Within DFT-PBEsol, the band of the Si-H stretch of SiH3 bonded to Si (one mode per cell) at the reacting site after the step Si2H6(g) → Si2H5* + H* (at two neighbouring top atoms (bare Si and bare Si)) on otherwise H-covered Si(111) (1.2 nm² cell) (remark: not checked against measurements; the product may have lower forms; rough, from few k-points) is found to have an infrared intensity (per cell, summed over both in-plane directions) of 70 km/mol.
Within DFT-PBEsol, the band of the bend of OH bonded to Si (mixed with the bend of OH bonded to Ru and Si; the lower in wavenumber of 2 such; one mode per cell) at the reacting site before the step O-H* + O-Ru(EtCp)* → (O)2Ru* + EtCpH (earlier: Ru(EtCp)(dmpd) binds at O-H and loses dmpd as Hdmpd; dmpd = 2,4-dimethylpentadienyl) on OH-terminated amorphous SiO₂ (4.1 OH nm⁻²) (simulation cell of 1.5 nm²) (remark: not checked against measurements; one small patch, and a learned potential made the glass) is found to have an infrared intensity (per cell, field normal to the surface) of 11 km/mol.
The band of the bend of CH bonded to two C and two Ta (mixed with the skeletal bend at CH bonded to two C and two Ta; the 9th highest in wavenumber of 9 such; one mode per cell) at the reacting site after the step RuCp2 → Ru(C5H5)* + C5H5* on Ta(110) with no preadsorbed species (simulation cell of 1.2 nm²) was studied in rev-vdW-DF2 (remark: not checked against measurements; the product may have lower forms), where its infrared intensity (per cell, field normal to the surface) equals 0.6 km/mol.
The band of the bend of OH bonded to two Hf (the 3rd highest in wavenumber of 7 such; one mode per cell) at the reacting site after the step O-HfCl3* + H2O → O-HfCl2(OH)* + HCl (earlier: HfCl4 binds at O-H and loses Cl as HCl) on OH-terminated amorphous HfO₂ (6.7 OH nm⁻²) (simulation cell of 1.2 nm²) was studied in r²SCAN+rVV10 (remark: not checked against measurements; one small patch, and a learned potential made the glass; the product may have lower forms), where its infrared intensity (per cell, field normal to the surface) equals 7.0 km/mol.
Within DFT-PBEsol, the band of the symmetric C-H stretch of CH3 bonded to three Mo (one mode per cell) at the reacting site after the step AlMe3 → AlMe2* + Me* on Mo(110) with no preadsorbed species (simulation cell of 1.1 nm²) (remark: not checked against measurements; the product may have lower forms) is found to have an infrared intensity (per cell, field normal to the surface) of 0.6 km/mol.
Within rev-vdW-DF2, the band of the symmetric C-H stretch of CH3 bonded to C (2 modes per cell) at the reacting site after the step Ru(dmbd)(CO)3 → Ru(dmbd)(CO)2* + CO* (dmbd = 2,3-dimethylbutadiene) on W(110) with no preadsorbed species (simulation cell of 1.1 nm²) (remark: not checked against measurements; the product may have lower forms) is found to have an infrared intensity (per cell, field normal to the surface) of 3.6 km/mol.
Within DFT-PBEsol, the band of the Si-N stretch of NH2 bonded to Hf and Si (2 modes per cell) at the reacting site after the step N-HfCl(NH2)2* + NH3 → N-Hf(NH2)3* + HCl (earlier: HfCl4 binds at N-H and loses Cl as HCl, then NH3 replaces the grafted group's Cl with NH2, releasing HCl (twice)) on β-Si₃N₄(0001) with NH₂ and NH coverages of 6.0 and 6.0 nm⁻² (simulation cell of 1.5 nm²) (remark: not checked against measurements; the product may have lower forms; less sure, as it couples to atoms that were held; rough, from few k-points) is found to have an infrared intensity (per cell, summed over both in-plane directions) of 160 km/mol.
The band of the rock of NH2 bonded to two Ru (2 modes per cell) at the reacting site after the step N2H4 → NH2* + NH2* (N2H4 dissociates at its N-N bond) on Ru(0001) with no preadsorbed species (simulation cell of 1.0 nm²) was studied in rev-vdW-DF2 (remark: not checked against measurements; the product may have lower forms), where its infrared intensity (per cell, field normal to the surface) equals 0.0 km/mol.
The band of the rock of CH3 bonded to Si (mixed with the antisymmetric Si-C stretch of CH3 bonded to Si; the 2nd highest in wavenumber of 3 such; one mode per cell) at the reacting site after the step SiMe3(NMe2) → SiMe3* + NMe2* on bare MgO(100) surface with no adsorbates (simulation cell of 1.4 nm²) was studied in HSE06-D3(BJ) (remark: not checked against measurements; the product may have lower forms), where its infrared intensity (per cell, field normal to the surface) equals 0.0 km/mol.
Within rev-vdW-DF2, the band of the C-H stretch of CH bonded to two C and Ir (the higher in wavenumber of 2 such; 4 modes per cell) at the reacting site after the step RuCp2 → Ru(C5H5)* + C5H5* on bare Ir(111) (1.0 nm² cell) (remark: not checked against measurements; the product may have lower forms) is found to have an infrared intensity (per cell, field normal to the surface) of 1.5 km/mol.
Within rev-vdW-DF2, the band of the O-H stretch of OH bonded to three Y (one mode per cell) at the reacting site before the step O-H* + SiMe3(NMe2) → O-SiMe3* + HNMe2 on hydroxylated (111) surface of bixbyite Y₂O₃ with a bridging OH density of 3.1 nm⁻² (simulation cell of 1.9 nm²) (remark: not checked against measurements) is found to have an infrared intensity (per cell, field normal to the surface) of 6.1 km/mol.
The band of the symmetric Al-F stretch of F bonded to two Al (mixed with the skeletal bend at Al bonded to three F and three O; one mode per cell) on fluorinated α-Al2O3(0001), with 15.3 bridging F per nm² (simulation cell of 1.4 nm²) was studied in DFT-PBEsol (remark: not checked against measurements; less sure, as it couples to atoms that were held; rough, from few k-points), where its infrared intensity (per cell, summed over both in-plane directions) equals 0.0 km/mol.